Calculated properties

| compound | symmetry | case | method | remark | result |
|---|---|---|---|---|---|
| ordered inverse spinel Mg2SnO4 | P4_122 | - | r2SCAN meta-GGA | - | formation enthalpy -2.5 eV/atom |
| orthorhombic MoO3 | Cmcm | - | r2SCAN + spin-orbit coupling | The undoped crystal's own electrons and holes change the coefficient by 10 μV/K or more up to 10¹⁸ per cm³ at 300 K, up to 10²⁰ at 600 K and up to 10²⁰ at 900 K, and the second set's often at heavier doping and lower temperature too. Those values, of which some even have their sign reversed, hang on the gap, and on giving electrons and holes the same relaxation time. r2SCAN usually makes a gap too narrow. HSE06 gives these bands a gap of 1.10 eV | thermopower S (undoped, T = 300 K) -424 μV K⁻¹; thermopower S (undoped, T = 600 K) -231 μV K⁻¹; thermopower S (undoped, T = 900 K) -173 μV K⁻¹ |
| Ag3Cu3P2S8 | P1 | - | r2SCAN meta-GGA | signs depend on the cell's orientation | Pockels coefficient r33 -0.35 pm/V; Pockels coefficient r52 -0.11 pm/V; Pockels coefficient r61 0.10 pm/V; Pockels coefficient r63 -0.06 pm/V; Pockels coefficient r41 0.03 pm/V; Pockels coefficient r12 -0.01 pm/V |
| hexagonal Li2CuAs | P6_3/mmc | mobile electrons | HSE06 + spin-orbit coupling | - | maximum PF/τ at 300 K 1.6 ×10¹⁰ W/(m K² s); maximum PF/τ at 600 K 5.4 ×10¹⁰ W/(m K² s); maximum PF/τ at 900 K 11 ×10¹⁰ W/(m K² s) |